r2SCAN run on Au2BaSiSe4 (space group I222) finished: net moment = 0.00 μB per atom
r2SCAN run on In2Se2S (space group I41md) finished: shear modulus = 9 GPa, Young's modulus = 24 GPa
Meep, on r²SCAN+rVV10 run on As16Te3 (space group R-3m) finished: wire-grid extinction ratio at 248 nm = 23.0 dB, wire-grid transmittance at 248 nm = 50 %
the Boltzmann equation for a metal (on r²SCAN's electron-phonon coupling, with PBEsol's spin-orbit correction) run on ZnOs2Ti3 (space group P-3m1), spin-orbit: if heavy finished: phonon-limited resistivity at 300 K = 44.76 μΩ cm, phonon-limited resistivity at 300 K along the best direction in r2SCAN, with any correction for spin-orbit coupling = 42.76 μΩ cm, ratio of the highest to the lowest resistivity by direction in r2SCAN, with any correction for spin-orbit coupling = 1.15, mean free path of electrons at 300 K in r2SCAN, with any correction for spin-orbit coupling = 8.4 nm, Drude lifetime of the electrons at 300 K in r2SCAN, with any correction for spin-orbit coupling = 21.6 fs, resistivity at 300 K of a square wire 8 nm wide in r2SCAN, with any correction for spin-orbit coupling = 81.3 μΩ cm